DFT results

Formula  Symmetry  Case  Method  Remark  Result  measured
CdSbP  C2  +1.5% uniaxial strain along [100], other dimensions held  LMBJ  -  theoretical smallest direct gap 1.315 eV  -
LiAlSiSe₄  I4̄  -  DFT (PBEsol)  -  formation energy -0.8 eV per atom  -
zinc-blende HgSe  -  -3% biaxial strain in the (111) plane, other dimensions held  Stillinger-Weber (force field)  -  energy relative to the unstrained cell 19.63 meV/atom; mean in-plane stress, positive in tension -3.932 GPa  -
CsNdS₂  P6₃/mmc  +3% biaxial strain in the (0001) plane  DFT (PBEsol)  -  strain normal to the (0001) plane -2.006 %  -
Na3MnH6  R-3  -  PET-OMat-S (machine-learned potential)  doubtful: the cell is unstable against strain in DFT  elastic constant C11 46.82 GPa; elastic constant C12 28.32 GPa; elastic constant C13 17.23 GPa; elastic constant C33 62.73 GPa; elastic constant C44 -2.32 GPa  -
Ni₂PdSn  P4/mmm  -  DFT (PBEsol)  doubtful: the cell and its end members may not have kept one structure  energy of mixing from Pd3Sn and Ni3Sn in the Pm-3m structure 33.20 meV/atom  -
CoNi5  P-6m2  -  PET-OMat-S (machine-learned potential)  -  formation energy 0.0 eV per atom  -
Pb₂Sn₂Se₂TeS  Cm  +1.6% uniaxial strain along [010], other dimensions held  hybrid DFT (HSE06)  -  mean distance to the nearest neighbour 2.912 Å; shortest distance from Te to its first shell of neighbours 3.043 Å; longest distance from Te to its first shell of neighbours 3.359 Å  -
scheelite-type LuVO4  I41/a  at 20 GPa  hybrid DFT (HSE06)  -  lattice constant a 4.829 Å; lattice constant c 10.59 Å; density 7.799 g/cm³; mean distance to the nearest neighbour 1.779 Å; shortest distance from V to its first shell of neighbours 1.689 Å; longest distance from V to its first shell of neighbours 1.689 Å  LuVO4 (zircon-type, I41/amd): density 6.266 g/cm³ (single crystal, 296 K, X-ray density, single-crystal X-ray diffraction)
Zn₂SnGeP₄  I4̄  +2.4% shear strain between [100] and [001]  DFT (LDA)  -  energy relative to the unstrained cell 2.331 meV/atom; shear stress 1.534 GPa  -
Mn₃ZnO₄  P4̄3m  -  PBEsol+SOC  not the ground state  net magnetic moment 1.9 μB per atom  -
B₄P₂AsSb  Pmm2  -  GFN1-xTB (tight binding)  -  longitudinal speed of sound in a polycrystal 7.999 km/s; transverse speed of sound in a polycrystal 4.957 km/s; elastic Debye temperature 687.0 K  -
MnAu2  I4/mmm  -  PBEsol+DMFT  -  largest lasting moment of a d shell in the paramagnet 3.900 μB; largest instantaneous moment of a d shell 3.987 μB  -
CaCu₂Ga₃  P6/mmm  -  PBEsol+D3(BJ)  -  density of states within about 0.2 eV of the Fermi level 0.262 states/eV per atom  -
Hf2Nb2Cu  I4/mmm  -  DFT (r2SCAN)  -  density 11.03 g/cm³; mean distance to the nearest neighbour 2.826 Å; lattice constant a 3.320 Å; lattice constant c 16.56 Å; mean distance from the Cu site to its 8 nearest neighbours 2.845 Å  -
Hf₄Al  I4/m  -  hybrid DFT (HSE06)  -  theoretical band gap 0.0 eV  -